{"compound": "Ti–O scission by 2 HF(aq) in the Ti(OH)3-OTi(OH)3 cluster representing TiO2", "system": "3 further explicit waters, etchant at 1 mol/L, its parts already together, a path on which the metal first binds the new group", "method": "ωB97M-V/C-PCM//B3LYP-D4", "remark": "this method missed its lab check; includes the metal's uptake of water; the metal may hold too few waters; forms with a further bridge, which can be much lower, were left out", "relative Gibbs energy of IM3 (bond unbroken, new non-aqua ligand on the metal center, separated reactants = 0, 25 °C) [kJ mol⁻¹]": -71.3, "TS4 Gibbs energy ΔG referenced to the separate reactants at 25 °C (transfer of hydrogen) [kJ mol⁻¹]": -8.9, "Gibbs energy of the fourth intermediate relative to the separated reactants (with the bond whole and a new group other than water on the metal, 25 °C) [kJ/mol]": -17.9, "free energy of TS5 (Ti-O bond breaking) at 25 °C with respect to the separated reactants [kJ mol⁻¹]": -23.1, "free energy of the product complex with respect to the isolated reactants at 25 °C [kJ mol⁻¹]": -41.0}
{"compound": "the aqueous cleavage of the Si-N bond of Si(NH2)2F-NHSiH3 (a cluster model of silicon nitride) by HF2⁻ with NH4⁺", "system": "3 further explicit waters, etchant at 1 mol/L, its parts already together, associative path", "method": "LC-ωPBE-D3(BJ)/SMD//B3LYP-D4", "remark": "this method missed its lab check", "relative free energy ΔG of the adduct INT3 at 25 °C with the separated reactants as reference [kJ mol⁻¹]": -69.1, "TS4 Gibbs energy ΔG referenced to the separate reactants at 25 °C (transfer of hydrogen) [kJ mol⁻¹]": -21.2, "Gibbs free energy change from the separated reactants to the fourth intermediate (an adduct) at 25 °C [kJ mol⁻¹]": -25.2, "Gibbs free energy of TS5 (H transfer) relative to the separated reactants at 25 °C [kJ mol⁻¹]": -20.1, "free-energy difference at 25 °C (fifth intermediate, an adduct, minus separated reactants) [kJ mol⁻¹]": -37.4, "ΔG(isolated reactants → TS6) at 25 °C with the Si-N bond breaking in TS6 [kJ mol⁻¹]": -7.7}
{"compound": "SiF3-OGe(OH)3 + H2O (aqueous Si–O cleavage, SiGe oxide cluster model)", "system": "3 further explicit waters, in pure water, associative path", "method": "r2SCAN-D4/SMD//B3LYP-D4", "remark": "this method missed its lab check", "relative free energy ΔG of the adduct INT3 at 25 °C with the separated reactants as reference [kJ mol⁻¹]": 8.9, "fourth transition-state free energy with respect to infinitely separated reactants (silicon–oxygen bond cleavage, 25 °C) [kJ mol⁻¹]": 21.3, "free energy of the product complex with respect to the isolated reactants at 25 °C [kJ mol⁻¹]": 2.3}
{"compound": "reaction of the silicon oxynitride model cluster Si(OSiH3)2(NH2)-NHSiH3 with aqueous HF2⁻ to break the Si–N bond", "system": "3 further explicit waters, etchant at 1 mol/L, associative path", "method": "r2SCAN-D4/SMD//B3LYP-D4", "remark": "this method missed its lab check", "relative free energy ΔG of the adduct INT3 at 25 °C with the separated reactants as reference [kJ mol⁻¹]": -8.8, "TS4 Gibbs energy ΔG referenced to the separate reactants at 25 °C (transfer of hydrogen) [kJ mol⁻¹]": 0.6, "Gibbs free energy change from the separated reactants to the fourth intermediate (an adduct) at 25 °C [kJ mol⁻¹]": 8.9, "free energy of TS5 (Si-N bond breaking) at 25 °C with respect to the separated reactants [kJ mol⁻¹]": 9.6, "free energy of the product complex with respect to the isolated reactants at 25 °C [kJ mol⁻¹]": -55.3}
{"compound": "reaction in water of the NH2O⁻ anion with the silicon nitride model compound Si(NH2)2F-NHSiH3 to break the Si–N bond", "system": "3 further explicit waters, etchant at 1 mol/L, associative path", "method": "ωB97M-V/C-PCM//B3LYP-D4", "remark": "this method missed its lab check", "relative free energy ΔG of the adduct INT3 at 25 °C with the separated reactants as reference [kJ mol⁻¹]": 0.0, "TS4 Gibbs energy ΔG referenced to the separate reactants at 25 °C (transfer of hydrogen) [kJ mol⁻¹]": 33.1, "Gibbs free energy change from the separated reactants to the fourth intermediate (an adduct) at 25 °C [kJ mol⁻¹]": 33.7, "free energy of the product complex with respect to the isolated reactants at 25 °C [kJ mol⁻¹]": -41.4}
{"compound": "Hf–O scission by 2 HF(aq) in the Hf(OH)3-OHf(OH)3 cluster representing HfO2", "system": "3 further explicit waters, etchant at 1 mol/L, its parts already together, a path on which the metal first binds the new group", "method": "LC-ωPBE-D3(BJ)/SMD//B3LYP-D4", "remark": "this method missed its lab check; includes the metal's uptake of water; the metal may hold too few waters; forms with a further bridge, which can be much lower, were left out", "relative Gibbs energy of IM3 (bond unbroken, new non-aqua ligand on the metal center, separated reactants = 0, 25 °C) [kJ mol⁻¹]": -155.9, "fourth transition-state free energy with respect to infinitely separated reactants (hafnium–oxygen bond cleavage, 25 °C) [kJ mol⁻¹]": -148.1, "free energy of the product complex with respect to the isolated reactants at 25 °C [kJ mol⁻¹]": -186.6}
{"compound": "aqueous Ge(OH)3-OSiH3 + NH3 reaction (Ge–O cleavage, SiGe oxide cluster model)", "system": "3 further explicit waters, etchant at 1 mol/L, associative path", "method": "r2SCAN-D4/SMD//B3LYP-D4", "remark": "this method missed its lab check", "relative free energy ΔG of the adduct INT3 at 25 °C with the separated reactants as reference [kJ mol⁻¹]": 41.7, "free energy of the product complex with respect to the isolated reactants at 25 °C [kJ mol⁻¹]": 11.2}
{"compound": "the aqueous cleavage of the Si-O bond of SiF3-OB(OH)3⁻ (a cluster model of borosilicate glass) by HF", "system": "3 further explicit waters, etchant at 1 mol/L, associative path", "method": "ωB97M-V/C-PCM//B3LYP-D4", "remark": "this method missed its lab check", "relative free energy ΔG of the adduct INT3 at 25 °C with the separated reactants as reference [kJ mol⁻¹]": -28.2, "Gibbs free energy change from the separated reactants to the fourth intermediate (an adduct) at 25 °C [kJ mol⁻¹]": -20.8, "free energy of TS5 (Si-O bond breaking) at 25 °C with respect to the separated reactants [kJ mol⁻¹]": -2.0, "free energy of the product complex with respect to the isolated reactants at 25 °C [kJ mol⁻¹]": -17.1}
{"compound": "aqueous reaction of water with Si(NHSiH3)2F-NHSiH3 (a model cluster for silicon nitride) that breaks the Si–N bond with the help of H2PO4⁻", "system": "3 further explicit waters, etchant at 1 mol/L, associative path", "method": "ωB97M-V/SMD//B3LYP-D4", "remark": "this method missed its lab check", "relative free energy ΔG of the adduct INT3 at 25 °C with the separated reactants as reference [kJ mol⁻¹]": 5.9, "Gibbs free energy change from the separated reactants to the fourth intermediate (an adduct) at 25 °C [kJ mol⁻¹]": 10.2, "fourth transition-state free energy with respect to infinitely separated reactants (silicon–nitrogen bond cleavage, 25 °C) [kJ mol⁻¹]": 15.6, "free energy of the product complex with respect to the isolated reactants at 25 °C [kJ mol⁻¹]": 5.8}
{"compound": "aqueous reaction of H3PO4 with Si(NH2)2F–NHSiH3 (a molecular model of silicon nitride) to cleave the Si–N linkage", "system": "3 further explicit waters, etchant at 1 mol/L, associative path", "method": "ωB97M-V/C-PCM//B3LYP-D4", "remark": "this method missed its lab check", "relative free energy ΔG of the adduct INT3 at 25 °C with the separated reactants as reference [kJ mol⁻¹]": -44.3, "Gibbs energy ΔG of the 3-fold H-transfer transition state TS4 referenced to the separate reactants at 25 °C [kJ mol⁻¹]": -36.0, "Gibbs free energy change from the separated reactants to the fourth intermediate (an adduct) at 25 °C [kJ mol⁻¹]": -87.5, "free energy of TS5 (Si-N bond breaking) at 25 °C with respect to the separated reactants [kJ mol⁻¹]": -57.4, "free energy of the product complex with respect to the isolated reactants at 25 °C [kJ mol⁻¹]": -75.7}
{"compound": "aqueous cleavage of the Si-N bond of SiF2-NH in the ring SiF2NH(SiH2NH)2 (a cluster model of silicon nitride) by F⁻", "system": "3 further explicit waters, etchant at 1 mol/L, associative path", "method": "r2SCAN-D4/SMD//B3LYP-D4", "remark": "this method missed its lab check", "relative free energy ΔG of the adduct INT3 at 25 °C with the separated reactants as reference [kJ mol⁻¹]": -2.4, "fourth transition-state free energy with respect to infinitely separated reactants (silicon–nitrogen bond cleavage, 25 °C) [kJ mol⁻¹]": 0.6, "free energy of the product complex with respect to the isolated reactants at 25 °C [kJ mol⁻¹]": -48.3}
{"compound": "the aqueous cleavage of the Hf-O bond of Hf(OH)3-OHf(OH)3 (a cluster model of HfO2) by H2O2 (keeping its O-O bond)", "system": "3 further explicit waters, etchant at 1 mol/L, a path on which the metal first binds the new group", "method": "LC-ωPBE-D3(BJ)/SMD//B3LYP-D4", "remark": "this method missed its lab check; includes the metal's uptake of water; the metal may hold too few waters; forms with a further bridge, which can be much lower, were left out", "relative Gibbs energy of IM3 (bond unbroken, new non-aqua ligand on the metal center, separated reactants = 0, 25 °C) [kJ mol⁻¹]": -86.8, "Gibbs energy ΔG of the 2-fold H-transfer transition state TS4 referenced to the separate reactants at 25 °C [kJ mol⁻¹]": -35.5, "Gibbs energy of the fourth intermediate relative to the separated reactants (with the bond whole and a new group other than water on the metal, 25 °C) [kJ/mol]": -41.2, "free energy of TS5 (Hf-O bond breaking) at 25 °C with respect to the separated reactants [kJ mol⁻¹]": -34.4, "free energy of the product complex with respect to the isolated reactants at 25 °C [kJ mol⁻¹]": -47.8}